{"formula": "OH-terminated α-cristobalite SiO₂(101) bearing 4.9 single Si–OH groups per square nanometer", "case": "C atom (in a molecule with no bond to the surface; bonded to 3 H and N; one of 6 alike) of intact adsorbed HfCp(NMe2)3, 0.61 nm⁻² coverage", "xc": "HSE06 ΔSCF on r2SCAN+rVV10 geometries", "remark": "its lab check passed, but had no case like this", "core-level C 1s binding energy (from the vacuum level of the adsorbate-free surface, calibrated to one measured line) [eV]": 291.35}
{"formula": "clean RuAl(110) surface", "case": "C atom (bonded to 3 H and Al, and to Ru of the surface; one of 2 alike) of intact adsorbed AlMe3, 1.00 nm⁻² coverage", "xc": "PBEsol ΔSCF on r2SCAN+rVV10 geometries", "remark": "its lab check passed, but had no case like this", "core-level C 1s binding energy (from the Fermi level, calibrated to one measured line) [eV]": 283.89}
{"formula": "clean monoclinic ZrO₂(1̄11) slab", "case": "C atom (bonded to O and Mo, and to O of the surface) of intact adsorbed Mo(CO)6, 0.75 nm⁻² coverage", "xc": "r2SCAN ΔSCF on r2SCAN+rVV10 geometries", "remark": "its lab check passed, but had no case like this", "core-level C 1s binding energy (from the vacuum level of the adsorbate-free surface, calibrated to one measured line) [eV]": 291.98}
{"formula": "Ru(0001), with a full layer of H in fcc hollows", "case": "C atom (in C9H24NO3Si, which has no bond to the surface; bonded to 2 H, N and C) of reacted (3-aminopropyl)triethoxysilane (turned into C9H24NO3Si (with H from the slab, with no bond to the surface)), coverage 0.63 per nm²", "xc": "PBEsol ΔSCF on r2SCAN+rVV10 geometries", "remark": "its lab check passed, but had no case like this; other products may be lower; the hole is probably overscreened in this small cell", "core-level C 1s binding energy (from the Fermi level, calibrated to one measured line) [eV]": 287.25}
{"formula": "surface-hydroxylated m-HfO₂(1̄11) (2.3 OH_t and 2.3 OH_br per nm²)", "case": "C atom (in C9H17HfN2O3; bonded to H, 2 C and Hf; C-C 1.38 to 1.42 Å, C-Hf 2.52 Å) of the adsorbed product of the step O-Hf(C5H5)(NMe2)2* + O3 → O-Hf(NMe2)2(C5H5O3)* (earlier: HfCp(NMe2)3 binds at O-H and loses NMe2 as HNMe2), 0.76 nm⁻² coverage", "xc": "PBEsol ΔSCF on r2SCAN+rVV10 geometries", "remark": "its lab check passed, but had no case like this; the product may have lower forms", "core-level C 1s binding energy (from the vacuum level of the adsorbate-free surface, calibrated to one measured line) [eV]": 289.98}
{"formula": "β-Si3N4(0001) with 6.0 NH2 and 6.0 NH per nm²", "case": "C atom (bonded to 3 H and Al) of intact adsorbed AlMeCl2, coverage 0.67 per nm²", "xc": "HSE06 ΔSCF on r2SCAN+rVV10 geometries", "remark": "its lab check passed, but had no case like this", "core-level C 1s binding energy (from the vacuum level of the adsorbate-free surface, calibrated to one measured line) [eV]": 287.45}
{"formula": "clean α-Al₂O₃(0001) slab", "case": "C atom (bonded to 3 H and C, and to Al of the surface) of intact adsorbed GaEt3, 0.73 nm⁻² coverage", "xc": "HSE06 ΔSCF on r2SCAN+rVV10 geometries", "remark": "its lab check passed, but had no case like this; at best metastable, as a reacted form is lower", "core-level C 1s binding energy (from the vacuum level of the adsorbate-free surface, calibrated to one measured line) [eV]": 290.79}
{"formula": "InGaZnO₄ (amorphous, bare surface)", "case": "C atom (bonded to H, 2 C and Ru; one of 8 alike) of intact adsorbed Ru(EtCp)2, 0.86 nm⁻² coverage", "xc": "HSE06 ΔSCF on r2SCAN+rVV10 geometries", "remark": "its lab check passed, but had no case like this; one small patch, and a learned potential made the glass; a bond of the surface opens", "core-level C 1s binding energy (from the vacuum level of the adsorbate-free surface, calibrated to one measured line) [eV]": 291.31}
{"formula": "clean Mo(110) surface", "case": "C atom (in C4H10AlO; bonded to 3 H and C; 3.7 Å above the adsorbate-free surface's top heavy atom) of reacted AlMe2(OiPr) (split into C4H10AlO (on Mo) and CH3 (on Mo)), 0.89 nm⁻² coverage", "xc": "r2SCAN ΔSCF on r2SCAN+rVV10 geometries", "remark": "its lab check passed, but had no case like this; other products may be lower", "core-level C 1s binding energy (from the Fermi level, calibrated to one measured line) [eV]": 285.21}
{"formula": "clean Rh(111) surface", "case": "C atom (bonded to 2 F and C, and to Rh of the surface; one of 2 alike) of intact adsorbed hexafluorobutadiene, 1.01 nm⁻² coverage", "xc": "RPBE ΔSCF on r2SCAN+rVV10 geometries", "remark": "its lab check passed, but had no case like this", "core-level C 1s binding energy (from the Fermi level, calibrated to one measured line) [eV]": 287.16}
{"formula": "bare Si(100) slab with p(2×2) dimer buckling", "case": "C atom (bonded to 3 H and C; one of 4 alike) of intact adsorbed SiH3(NiPr2), 0.85 nm⁻² coverage", "xc": "PBEsol ΔSCF on r2SCAN+rVV10 geometries", "remark": "its lab check passed, but had no case like this; at best metastable, as a reacted form is lower", "core-level C 1s binding energy (from the vacuum level of the adsorbate-free surface, calibrated to one measured line) [eV]": 289.86}
{"formula": "clean Ir(111) surface", "case": "C atom (bonded to 2 H, C and S) of intact adsorbed BuSH, 0.98 nm⁻² coverage", "xc": "PBEsol ΔSCF on r2SCAN+rVV10 geometries", "remark": "its lab check passed, but had no case like this", "core-level C 1s binding energy (from the Fermi level, calibrated to one measured line) [eV]": 284.77}
{"formula": "clean Si-Co-Si trilayer-terminated CoSi₂(111)", "case": "C atom (bonded to 3 H and N; one of 2 alike) of intact adsorbed HNMe2, 0.91 nm⁻² coverage", "xc": "RPBE ΔSCF on r2SCAN+rVV10 geometries", "remark": "its lab check passed, but had no case like this", "core-level C 1s binding energy (from the Fermi level, calibrated to one measured line) [eV]": 286.00}